Computed values

tetragonal Ru4CrTa5 in P4/mmm
functional: r2SCAN
CIE 1976 lightness: 79
CIE a*: -1
yellowness (b*): 0.00
metric chroma C*ab: 1